Calculations on a neutral O interstitial in Sc3SiC in Pm-3m (40-atom cell) with r²SCAN+D3(BJ) (remark: doubtful: the cells may differ in a second way, such as a distortion that only some of them made, so their differences needn't come from the stated change) yield a density of states N(E) averaged over approximately EF ± 0.4 eV of 0.471 states/eV per atom.
With mBEEF, we obtain for a Pb_In center in tetragonal TaNbIn in I4mm (1/9 substitution) a density of states N(E) averaged over approximately EF ± 0.4 eV of 0.720 states/eV per atom.
With r2SCAN meta-GGA, we obtain for a Sc_Ti center (12-fold site) in trigonal Ti2As in P31m (1/18 substitution) a density of states N(E) averaged over approximately EF ± 0.4 eV of 0.822 states/eV per atom.
Calculations on a Ni_Pt^{×} center (next to 3 In, 4 La, 1 Ni and 3 Pt) in trigonal La2Pt3NiIn2 in P3m1 (32-site supercell) with optB88-vdW yield a density of states N(E) averaged over approximately EF ± 0.4 eV of 0.543 states/eV per atom.
Calculations on an Al_In center in beta-W-type Nb3In (1/8 substitution) with DFT (PBEsol) yield a density of states N(E) averaged over approximately EF ± 0.4 eV of 1.286 states/eV per atom.
With optB88-vdW, we obtain for Zr2PtPdCu2In2 in P-4m2 a density of states N(E) averaged over approximately EF ± 0.4 eV of 0.419 states/eV per atom.
With DFT-LDA, we obtain for YAlSi in P31m a density of states N(E) averaged over approximately EF ± 0.4 eV of 0.418 states/eV per atom.
With optB88-vdW, we obtain for an Al_Au^{×} center (5-fold site) in tetragonal Ca2Au3Zn4Al in P-4m2 (30-site supercell) a density of states N(E) averaged over approximately EF ± 0.4 eV of 0.427 states/eV per atom.
Calculations on a Zr_Ca center (8-fold site) in triclinic Ca3RhZn3 in P-1 (1/12 substitution) with EV93 yield a density of states N(E) averaged over approximately EF ± 0.4 eV of 0.606 states/eV per atom.
Calculations on BaMgAuZn in R3m with r²SCAN-L yield a density of states N(E) averaged over approximately EF ± 0.4 eV of 0.605 states/eV per atom.
Calculations on hexagonal Pu2Ir3Rh3B4 in P6/mmm with r2SCAN meta-GGA yield a density of states N(E) averaged over approximately EF ± 0.4 eV of 0.549 states/eV per atom, a spin polarization near the Fermi level of 58.16 % and a largest on-site spin moment of 4.990 μB.
With SCAN+rVV10, we obtain for Ba2CuN2 in I4/mmm a density of states N(E) averaged over approximately EF ± 0.4 eV of 0.581 states/eV per atom.
Calculations on tetragonal SnGe3 in I-42d with DFT-LDA yield a density of states N(E) averaged over approximately EF ± 0.4 eV of 0.055 states/eV per atom.
Calculations on cubic Fe8Co4Si3Ge in P-43m with r2SCAN meta-GGA yield a density of states N(E) averaged over approximately EF ± 0.4 eV of 0.554 states/eV per atom, a spin polarization near the Fermi level of -17.61 %, a largest on-site spin moment of 2.848 μB and an excess enthalpy over a mechanical mixture of F-43m Fe2CoGe and F-43m Fe2CoSi of 3.265 meV/atom.
With r²SCAN+SOC, we obtain for Pb substituting for Au in CuAuO2 in I4122 (1 in 8) a density of states N(E) averaged over approximately EF ± 0.4 eV of 0.422 states/eV per atom.
Calculations on a La_U center (18-fold site) in hexagonal UCo4B in P6/mmm (1/6 substitution) with DFT-LDA (remark: doubtful) yield a density of states N(E) averaged over approximately EF ± 0.4 eV of 1.247 states/eV per atom, a spin polarization near the Fermi level of -24.12 %, a net magnetic moment of the simulation cell (spin only) of 5.019 μB and a largest on-site spin moment of 0.915 μB.
Calculations on monoclinic SrLa3Al8 in Cm with r2SCAN meta-GGA yield a density of states N(E) averaged over approximately EF ± 0.4 eV of 0.516 states/eV per atom.
With r²SCAN-L, we obtain for a Zn_In center in hexagonal Hf6FeIn2 in P-62m (1/6 substitution) a density of states N(E) averaged over approximately EF ± 0.4 eV of 1.046 states/eV per atom.
Calculations on a neutral F vacancy in KCuF3 in Pm-3m (40-atom cell) with HISS yield a density of states N(E) averaged over approximately EF ± 0.4 eV of 0.260 states/eV per atom.
Calculations on Ge substituting for Sn (10-fold site) in Au7In6Sn2 in R3 (1 in 4) with r²SCAN+SOC yield a density of states N(E) averaged over approximately EF ± 0.4 eV of 0.360 states/eV per atom.
With DFT (PBEsol), we obtain for cubic MgCu5 in F-43m a density of states N(E) averaged over approximately EF ± 0.4 eV of 0.360 states/eV per atom.
With vdW-DF3-opt2, we obtain for a Ca_Pt center in rhombohedral PtTe in R-3m (dopant: Ca, 3.85%) a density of states N(E) averaged over approximately EF ± 0.4 eV of 0.483 states/eV per atom.
With MS-B86bl, we obtain for monoclinic Sr7In3O2 in P2/m a density of states N(E) averaged over approximately EF ± 0.4 eV of 0.435 states/eV per atom.
Calculations on a C_Se center (site 1 of 4) in 4H(a)-tantalum diselenide (1/32 substitution) with rVV10 (remark: doubtful: the cells may differ in a second way, such as a distortion that only some of them made, so their differences needn't come from the stated change) yield a density of states N(E) averaged over approximately EF ± 0.4 eV of 0.597 states/eV per atom.